DFT results

A Ga<sub>Si</sub> center (site 2 of 4) in Si<sub>7</sub>C<sub>2</sub>Ge<sub>5</sub> in C2 (x_Ga = 14.3%) was studied in r²SCAN, where its lattice constant a equals 11.62 Å, its lattice constant b equals 5.274 Å, its lattice constant c equals 8.155 Å, its mean distance from the doped site to its nearest neighbour equals 2.087 Å and its change in volume per atom equals 1.476 %.